Computed values

Q: What does HSE12s give for ordered Mg$_{0.6}$Zn$_{0.4}$Te (I$\bar{4}$m2, tetragonal) (uniaxially strained by +2.25% along [001], zero transverse strain)?
A: The calculated band gap is 2.6 eV.

Q: What does HSE06 give for Ti$_2$Au$_2$InGa$_3$ (Fmmm, orthorhombic)?
A: The calculated band gap is 0.0 eV.